First-principles data

According to r2SCAN, LaHfIr in P4/nmm has a Hf–Ir nearest-neighbor distance of 2.69 Å and a La–Ir nearest-neighbor distance of 2.88 Å. According to r2SCAN, CaEu(CN2)Cl2 in Cm has a C–N nearest-neighbor distance of 1.23 Å, a Ca–N nearest-neighbor distance of 2.47 Å, a Eu–N nearest-neighbor distance of 2.55 Å and a Ca–Cl nearest-neighbor distance of 2.90 Å. According to r2SCAN, Pd3Ag4Au2 in C2/m has a shortest Ag–Ag distance of 2.80 Å, a Pd–Au nearest-neighbor distance of 2.80 Å and a Pd–Ag nearest-neighbor distance of 2.81 Å. At the r2SCAN+U level, CsU(PO4)2 in C2/m shows a P–O nearest-neighbor distance of 1.48 Å, a U–O nearest-neighbor distance of 2.13 Å and a Cs–O nearest-neighbor distance of 3.21 Å. According to r2SCAN, Zr4Rh3Pt in Pm has a Zr–Rh nearest-neighbor distance of 2.62 Å and a Zr–Pt nearest-neighbor distance of 2.72 Å. According to r2SCAN, Sc3NiRh2 in P4/mmm has a Sc–Ni nearest-neighbor distance of 2.74 Å and a Sc–Rh nearest-neighbor distance of 2.77 Å. At the r2SCAN level, Ca2AuAs in Fm-3m shows a Ca–As nearest-neighbor distance of 3.13 Å and a Ca–Au nearest-neighbor distance of 3.13 Å. At the r2SCAN level, FrY(BH4)4 in I4_1/a shows a B–H nearest-neighbor distance of 1.20 Å, an Y–H nearest-neighbor distance of 2.30 Å and a Fr–H nearest-neighbor distance of 3.19 Å. At the r2SCAN+rVV10 level, CsHf2Br9 in P2/c shows a Hf–Br nearest-neighbor distance of 2.49 Å and a Cs–Br nearest-neighbor distance of 3.74 Å. At the r2SCAN level, Rb2PtH4 in P4_2/mnm shows a Pt–H nearest-neighbor distance of 1.65 Å and a Rb–H nearest-neighbor distance of 2.97 Å. According to r2SCAN, Fr3La(PO4)2 in P-3m1 has a P–O nearest-neighbor distance of 1.52 Å, a La–O nearest-neighbor distance of 2.41 Å and a Fr–O nearest-neighbor distance of 3.01 Å. At the r2SCAN level, Hf3Rh2C2 in I4/mmm shows a Rh–C nearest-neighbor distance of 2.10 Å, a Hf–C nearest-neighbor distance of 2.22 Å and a Hf–Rh nearest-neighbor distance of 2.74 Å. According to r2SCAN, Li2TiIr2ZnGa2 in P-4m2 has a Li–Ga nearest-neighbor distance of 2.54 Å, a Li–Zn nearest-neighbor distance of 2.54 Å, an Ir–Ga nearest-neighbor distance of 2.59 Å and a Ti–Ir nearest-neighbor distance of 2.59 Å. At the r2SCAN level, Ta8Pd in I4/mmm shows a shortest Ta–Ta distance of 2.83 Å and a Ta–Pd nearest-neighbor distance of 2.85 Å. According to r2SCAN, Ba2Mg6AgAl in R-3m has a Mg–Ag nearest-neighbor distance of 2.64 Å, a Mg–Al nearest-neighbor distance of 2.84 Å and a Ba–Mg nearest-neighbor distance of 3.85 Å. According to r2SCAN+rVV10, cesium tetrathiotungstate (Cs2WS4) in P2_1/m has a W–S nearest-neighbor distance of 2.19 Å and a Cs–S nearest-neighbor distance of 3.43 Å.